First-principles data

We ran PBEsol on a Ga-on-Al substitution in VAl12 in Im-3 (1/24 substitution) and found that its ΔE_sub is -0.03 eV.
We ran vdW-DF2 on a Br-on-Se substitution in HfSnS3Se in P-1 (1/4 substitution) (remark: doubtful: it includes the strain energy of another functional's geometry) and found that its ΔE_sub is -0.12 eV.
When a Sc-on-Zn substitution in LiNbO3-type ZnTiO3 (1/8 substitution) is calculated with r2SCAN+rVV10 (remark: doubtful: it includes the strain energy of another functional's geometry), the ΔE_sub is -4.12 eV.
We ran optB88-vdW on a Ta-on-vanadium substitution in VWSn in I4/mmm (1/10 substitution) (remark: doubtful: it includes the strain energy of another functional's geometry) and found that its ΔE_sub is 0.29 eV.